Calculated properties

1. YBi2O4At (space group P4/mmm): r²SCAN shifted to the HSE06 gap + spin-orbit coupling static refractive index n(0) 2.83, clamped-ion dielectric permittivity ε(∞) 8.02, index of refraction n for 589 nm light 2.82, long-wavelength refractive-index anisotropy 0.320, optical anisotropy Δn (589 nm) 0.054, energy at which direct absorption first reaches 1 per micrometre 0.76 eV
2. CaCuSF (space group P4/nmm): r²SCAN shifted to the HSE06 gap static refractive index n(0) 2.26, clamped-ion dielectric permittivity ε(∞) 5.12, index of refraction n for 589 nm light 2.37, long-wavelength refractive-index anisotropy 0.096, optical anisotropy Δn (589 nm) 0.130, Abbe no. 14
3. PbO (space group Aem2): r²SCAN+rVV10 shifted to the HSE06 gap static refractive index n(0) 2.56, clamped-ion dielectric permittivity ε(∞) 6.54, index of refraction n for 589 nm light 2.77, long-wavelength refractive-index anisotropy 0.157, optical anisotropy Δn (589 nm) 0.247, Abbe no. 8.3; vs experiment: PbO (phase not stated): refractive index 2.61 (single crystal, median index), size of the birefringence 0.13
4. SrGeAs2 (space group C2/c): r²SCAN+rVV10 shifted to the HSE06 gap static refractive index n(0) 3.26, clamped-ion dielectric permittivity ε(∞) 10.6, index of refraction n for 589 nm light 3.91, long-wavelength refractive-index anisotropy 0.195, optical anisotropy Δn (589 nm) 0.426, energy at which direct absorption first reaches 1 per micrometre 1.39 eV
5. Cs2GeF6 (space group Fm-3m): r²SCAN shifted to the HSE06 gap static refractive index n(0) 1.44, clamped-ion dielectric permittivity ε(∞) 2.07, index of refraction n for 589 nm light 1.44, Abbe no. 98, energy at which direct absorption first reaches 1 per micrometre 9.16 eV, computed E_onset − E_g 0.41 eV
6. Ca2GeSe4 (space group Pnma): r²SCAN+rVV10 shifted to the HSE06 gap static refractive index n(0) 2.27, clamped-ion dielectric permittivity ε(∞) 5.17, index of refraction n for 589 nm light 2.41, long-wavelength refractive-index anisotropy 0.093, optical anisotropy Δn (589 nm) 0.121, Abbe no. 11
7. CaAu2GeS4 (space group I222): r²SCAN+rVV10 shifted to the HSE06 gap static refractive index n(0) 2.53, clamped-ion dielectric permittivity ε(∞) 6.42, index of refraction n for 589 nm light 2.72, long-wavelength refractive-index anisotropy 0.136, optical anisotropy Δn (589 nm) 0.101, energy at which direct absorption first reaches 1 per micrometre 2.72 eV
8. BiCrCl6 (space group C2): r²SCAN+U+rVV10 shifted to the HSE06 gap static refractive index n(0) 2.01, clamped-ion dielectric permittivity ε(∞) 4.05, index of refraction n for 589 nm light 2.08, long-wavelength refractive-index anisotropy 0.093, optical anisotropy Δn (589 nm) 0.105, Abbe no. 20
9. TlAcS2 (space group R-3m): r²SCAN+rVV10 shifted to the HSE06 gap static refractive index n(0) 2.47, clamped-ion dielectric permittivity ε(∞) 6.11, index of refraction n for 589 nm light 2.64, long-wavelength refractive-index anisotropy 0.015, optical anisotropy Δn (589 nm) 0.016, Abbe no. 11
10. SrCo4O8 (space group C2/m): r²SCAN+U shifted to the HSE06 gap static refractive index n(0) 2.34, clamped-ion dielectric permittivity ε(∞) 5.47, index of refraction n for 589 nm light 2.57, long-wavelength refractive-index anisotropy 0.434, optical anisotropy Δn (589 nm) 0.632, energy at which direct absorption first reaches 1 per micrometre 2.50 eV
11. Na2Tm2US6 (space group C2/m): r²SCAN shifted to the HSE06 gap static refractive index n(0) 2.12, clamped-ion dielectric permittivity ε(∞) 4.48, index of refraction n for 589 nm light 2.19, long-wavelength refractive-index anisotropy 0.164, optical anisotropy Δn (589 nm) 0.193, Abbe no. 20
12. AgPS4 (space group P-1): r²SCAN+rVV10 shifted to the HSE06 gap static refractive index n(0) 2.70, clamped-ion dielectric permittivity ε(∞) 7.30, index of refraction n for 589 nm light 3.62, long-wavelength refractive-index anisotropy 0.972, optical anisotropy Δn (589 nm) 2.912, energy at which direct absorption first reaches 1 per micrometre 1.58 eV